We ran rev-vdW-DF2 on the reaction RuO3* → RuO2* + O* on Ru(10-15) (remark: the barrier may be too low, as DFT didn't follow the whole path) and found that its Ru–O distance in the transition state, breaking bond is 2.48 Å, its magnitude of the TS imaginary frequency with the slab atoms held fixed is 159 1/cm, its net charge on the adsorbate at the saddle point (Bader partitioning) is -1.60 e and its zero-point energy contribution to the forward activation barrier is -0.02 eV.